First-principles data

unsupported 3-cation-layer (100) slab cleaved from ferroelectric o-ZrO2 (Pca21), polar axis c, bare by r²SCAN+rVV10 (remark: not checked against measurements) -> bulk energy difference ΔE, parent phase minus monoclinic (P21/c) phase 34.8 meV per cation
a free-standing (001) film of 6 cation layers cut from polar orthorhombic (Pca21) HfO2, polar axis c, in-plane lattice relaxed, with areas as cut, bare, faces named by its polarization as cut by one-shot HSE06 on r²SCAN+rVV10 orbitals and geometries (remark: not checked against measurements) -> bulk energy difference ΔE, parent phase minus monoclinic (P21/c) phase 71.9 meV per cation
T-phase (P42/nmc) Hf0.5Zr0.5O2 (100) film with 4 layers of metal ions and vacuum on both sides, indexed on a 3.6 × 3.6 × 5.2 Å cell, Hf and Zr in alternate planes, bare by one-shot HSE06 on r²SCAN+rVV10 orbitals and geometries (remark: not checked against measurements) -> bulk energy difference ΔE, parent phase minus monoclinic (P21/c) phase 125.5 meV per cation